Simulation summary

Calculations on Cr1 Cu1 Ga2 Pt4 (space group #123) with r2SCAN + spin-orbit coupling yield an orbital magnetic moment of chromium with spins along c of 0.052 μB and a μ_orb of Cr (spins ∥ a) of 0.044 μB.
With HSE06 + spin-orbit coupling, we obtain for electrons as charge carriers in MgAgAs-type TiPtGe a maximum power factor divided by relaxation time at 300 K of 27 ×10¹⁰ W/(m K² s), a maximum power factor divided by relaxation time at 600 K of 66 ×10¹⁰ W/(m K² s) and a maximum power factor divided by relaxation time at 900 K of 90 ×10¹⁰ W/(m K² s).
Calculations on Hf5Ru4Au (space group P4/mmm) with r²SCAN yield a Vzz(Au) of 2.72 ×10²¹ V/m², an EFG asymmetry (Au) of 0.00, an abs(CQ) for Au of 35.9 MHz and a max. NQR freq. (Au) of 18.0 MHz.
With HSE06 + spin-orbit coupling, we obtain for monoclinic GeP an intrinsic thermopower at 600 K of -10 uV/K and an intrinsic thermopower at 900 K of -24 uV/K.